DFT results

With MACE-MPA-0 (machine-learned potential), we obtain for MoRh₂Cu [No. 139] a lowest optical phonon frequency at Γ (imaginary shown as negative) of 140.7 cm-1.
Calculations on Pt8In [I4/mmm] with GGA-PBEsol yield a lowest optical phonon frequency at Γ (imaginary shown as negative) of 95.62 cm-1.
Calculations on CsRbAuCl [No. 160] with PET-OMAD-S (machine-learned potential) yield a lowest optical phonon frequency at Γ (imaginary shown as negative) of 44.95 cm-1.
Calculations on half-Heusler TaCoSn with GGA-PBEsol yield a lowest optical phonon frequency at Γ (imaginary shown as negative) of 185.0 cm-1, an average high-frequency dielectric constant of 21.21, an isotropically averaged refractive index n(λ → ∞) of 4.606 and a birefringence (ne − no) of 0.000.